At the SevenNet-0 (machine-learned potential) level, Zn₄OS₃ [P4̄3m] shows a volume of 18.0 Å³ per atom.
At the HSE06 level, V₂Co₃Ni [Cmmm] (at 5 GPa) shows a lowest optical phonon at the zone centre (negative if imaginary) of 115.1 cm⁻¹.
According to LDA, Sc₃AlN [P6₃/mmc] has a volume of 16.7 Å³ per atom.
According to LDA, HfRhP [P6̄2m] (remark: doubtful: it includes the strain energy of another functional's geometry) has a formation energy of -1.28 eV per atom.
At the HSE06 level, ordered Ba₀.₅Sr₀.₅PtGaSn₂ [Amm2] shows a calculated band gap of 0.00 eV.
According to LDA, TaVAl [Imma] has a density of states within about 0.2 eV of the Fermi level of 0.820 states/eV per atom.
At the LDA level, TaNbAu₃ [Cmcm] shows a density of states within about 0.4 eV of the Fermi level of 0.710 states/eV per atom.
According to HSE06+D3(BJ), ordered Hf₀.₅Zr₀.₅S₂ [P2/m] has a volume of 21.6 Å³ per atom.
At the HSE12s level, V₄N [Cmmm] shows a calculated band gap of 0.00 eV.
At the EAM (force field) level, AlTiPt₆ [P4/mmm] shows an elastic constant C44 of 68.88 GPa, a Poisson's ratio (Hill average) of 0.393, a longitudinal speed of sound in a polycrystal of 4.243 km/s, a transverse speed of sound in a polycrystal of 1.785 km/s and an elastic Debye temperature of 242.4 K.
At the r²SCAN level, Pb₂AlTaO₆ [Fm3̄m] shows a formation energy of -2.47 eV per atom.
According to PET-OMat-S (machine-learned potential), Ag₂HgPbTe₄ [I4̄2m] has a shear modulus (Hill average) of 9.86 GPa, a Young's modulus (Hill average) of 27.04 GPa, an elastic constant C11 of 43.49 GPa, an elastic constant C12 of 31.93 GPa, an elastic constant C13 of 30.83 GPa and an elastic constant C33 of 41.16 GPa.